CdAlSbTe in R3m was studied in r²SCAN with spin–orbit coupling, where its r2SCAN gap with the coupling equals 1.29 eV.

Within r2SCAN, FrK(ClO₄)₂ in R3̄m is found to have a distance to the next valence band of 0.00 eV.

Y2PdSi2 in C2/m was studied in r2SCAN, where its mean Bader charge (Y) equals 1.61 e, its mean Bader charge (Pd) equals -1.11 e and its mean Bader charge (Si) equals -1.05 e.

RbMnBr2Cl in R-3m was studied in r²SCAN+U+rVV10, where its largest spin moment within a sphere equals 4.53 μB.

Within r2SCAN, Na₂Ge₂S₅ in Cmcm is found to have an energy above hull of 7 meV/atom, a cohesive energy of 3.55 eV/atom and a density of 2.65 g/cm³. When Na2Ge2S5 (orthorhombic) is measured, the density is 2.69 g/cm³.

Within r²SCAN+rVV10, Ba₃SnN in P6₃/mmc is found to have a field gradient Vzz (Ba) of 8.22 ×10²¹ V/m², a field gradient's asymmetry (Ba) of 0.51, a quadrupole coupling size (Ba) of 46.9 MHz, a highest NQR line (Ba) of 24.4 MHz, a field gradient Vzz (Sn) of 4.11 ×10²¹ V/m² and a field gradient's asymmetry (Sn) of 0.00.

Within HSE06, Rb3OsBr2F6 in P-3m1 is found to have a computed band gap of 2.8 eV.

Within r²SCAN+U, BaMo(AsO₄)₂ in P3̄ is found to have an electron density of states mass of 14 m_e, an effective density of conduction states at 300 K of 1.4e+21 per cm³, a distance to the next conduction band of its spin of 1.10 eV, a hole mass of 9.1 m_e, a hole density of states mass of 13 m_e and an effective density of valence states at 300 K of 1.2e+21 per cm³.

CsK₅Ru₂O₉ in Pnma was studied in r²SCAN shifted to the HSE06 gap, where its refractive index at 589 nm (along a) equals 2.05, its refractive index at 589 nm (along b) equals 1.90 and its refractive index at 589 nm (along c) equals 2.16.

Within r2SCAN, Hf2MnAu in P4/mmm is found to have a mean Bader charge (Hf) of 1.19 e, a mean Bader charge (Mn) of -0.84 e and a mean Bader charge (Au) of -1.55 e.

Within r2SCAN, CoNi2Sn4 in C2/m is found to have a states at Fermi level with spin-orbit coupling of 0.50 per eV per atom.

The 193Ir Mössbauer spectrum of ZrIr5Al4 in P4/mmm was studied in r2SCAN, where its mean isomer shift against Ir metal equals -0.09 mm/s.

Within r²SCAN+rVV10 shifted to the HSE06 gap, C₁₀H₁₁NTe in P1̄ is found to have a refractive index at long wavelengths of 1.87, an electronic permittivity of 3.48, a refractive index at 589 nm of 1.93, a birefringence at long wavelengths of 0.278, a birefringence at 589 nm of 0.335 and a Abbe number of 17.

Within r2SCAN, Ni₁₂Pt₃Zn in P4/mmm is found to have a resistivity times mean free path along worst axis of 14.6 ×10⁻¹⁶ Ω m² and a spin polarisation of current of 49 %.

Mn₃SnO₆ in Pc was studied in r²SCAN+U, where its field gradient Vzz (Sn) equals 5.49 ×10²¹ V/m² and its field gradient's asymmetry (Sn) equals 0.33.

Within r²SCAN+rVV10 shifted to the HSE06 gap, Tl2ZnGeSe4 in I-42m is found to have a computed onset above band gap of 1.10 eV, an onset of direct absorption at 10 per μm of 2.35 eV, a direct absorption at 589 nm of 1.9 per μm and an efficiency of an ideal solar cell 0.5 μm thick by direct absorption of 9.7 %.

Within r2SCAN, MnSi2 in P4/mmm is found to have a log moment slope with log volume of 0.54 and a hydrostatic bulk modulus of 184 GPa.

Pd₂AsO₆ in P4₂/mnm was studied in r2SCAN, where its resistivity times mean free path along worst axis equals 57.9 ×10⁻¹⁶ Ω m².

Within r2SCAN, NiRhPd in Cm is found to have a resistivity times mean free path along worst axis of 11.2 ×10⁻¹⁶ Ω m² and a spin polarisation of current of 19 %.

Within r2SCAN, Sr₄GeSb in C2/c is found to have a resistivity times mean free path along worst axis of 833 ×10⁻¹⁶ Ω m² and a spin polarisation of current of 12 %.

Within r²SCAN+rVV10, K₄CdP₂ in R3̄m is found to have an electrons per atom (filled shells, K 3p) of 6.0, a band centre from the valence band top (filled shells, K 3p) of -14.33 eV, an electrons per atom (filled shells, Cd 4d) of 9.9, a band centre from the valence band top (filled shells, Cd 4d) of -8.41 eV, an electrons per atom (filled shells, P 3p) of 4.7 and a band centre from the valence band top (filled shells, P 3p) of -0.77 eV.

Within r2SCAN, YSiS3 in P21/c is found to have a bulk modulus of 54 GPa.

Within r²SCAN+rVV10, Cd4MnTe4Se in I-4 is found to have a mean electron effective mass of 0.16 m_e.

Y₂AuZn₂ in C2/m was studied in r2SCAN, where its states at Fermi level with spin-orbit coupling equals 0.77 per eV per atom.